Calculated properties

## thermal ALD of Ni2Si on Ni-terminated δ-Ni2Si(100) (axes b < a < c) from NiCp(NO), then Si2Cl6, then H2, doses: 10 Pa for 2 s then 100 Pa for 10 s then 100 Pa for 10 s, with 5 s purges
a mean-field microkinetic model on optB88-vdW//rev-vdW-DF2 (worse than guessing on published processes) results
remark: this model missed its lab check; the precursor already loosens a ligand as it lands; the model has no sink for the precursor's carbon, so any that stays limits growth; self-limited growth; the amount may depend on the film's assumed reach
net growth per cycle of nickel at a deposition temperature of 200 °C: 2.5 atoms/nm²
net growth per cycle of silicon at a deposition temperature of 200 °C: 1.3 atoms/nm²
net growth per cycle of nickel at a deposition temperature of 400 °C: 6.9 atoms/nm²
net growth per cycle of silicon at a deposition temperature of 400 °C: 3.5 atoms/nm²

## thermal ALD of NiSi with Ni(iPr-dad)2 precursor followed by SiH3CH3 co-reactant on NiSi(111) (Ni/Si termination), doses: 10 Pa for 2 s then 100 Pa for 10 s, with 5 s purges, iPr-dad: 1,4-diisopropyl-1,4-diazabutadiene
a mean-field microkinetic model on rev-vdW-DF2 (worse than guessing on published processes) results
remark: this model missed its lab check; growth from the precursor alone may be false; the model has no sink for the precursor's carbon, so any that stays limits growth; no growth of NiSi, with solid C favoured; that may be false, as this functional puts deposition too far uphill
net growth per cycle of nickel at a deposition temperature of 200 °C: 0.00 atoms/nm²
net growth per cycle of silicon at a deposition temperature of 200 °C: 0.00 atoms/nm²
net growth per cycle of nickel at a deposition temperature of 300 °C: 0.00 atoms/nm²
net growth per cycle of silicon at a deposition temperature of 300 °C: 0.00 atoms/nm²
net growth per cycle of nickel at a deposition temperature of 400 °C: 0.00 atoms/nm²
net growth per cycle of silicon at a deposition temperature of 400 °C: 0.00 atoms/nm²